DFT results

DFT (PBEsol) gives Ti3Pt3SnSi2 (space group #44) a formation energy per atom of -0.93 eV atom⁻¹.

DFT (r2SCAN) gives Au3Cu2 (space group #71) (remark: without LO-TO splitting) a highest Γ-point phonon frequency of 186 cm^-1.

DFT (r2SCAN) predicts that Al4Sb3As (space group P21) has a maximum phonon frequency at Γ (simulation cell) of 333.5 cm^-1 and an alloy formation enthalpy from the Pa-3 parent compounds AlAs and AlSb of 20.06 meV atom⁻¹.

SCAN predicts that rhombohedral perovskite LaCuO3 (-1.5% (10-10) biaxial strain, out-of-plane dimension fixed) has a calculated bandgap of 0.00 eV.

SOGGA gives Rh2Cu3 (space group I4/mmm) a formation energy per atom of 0.12 eV atom⁻¹.

EAM (force field) predicts that MgZrNi2 (space group #225) ([001], [110] shear strain component = +1.5%) has a wavenumber of the lowest-lying optical phonon at the Brillouin zone centre (negative if imaginary) of 163.9 cm^-1.

vdW-DF2 predicts that Fe (space group Fm-3m) (at 5 GPa) (remark: doubtful) has a calculated bandgap of 0.00 eV. In the lab, Fe (Im-3m) at ambient pressure shows a band gap of 0 eV (a metal, no gap).

r2SCAN-L predicts that Ni2Al (space group #36) (P = 5 GPa) has a density of states within about 0.2 eV of the Fermi energy of 0.729 states/eV per atom.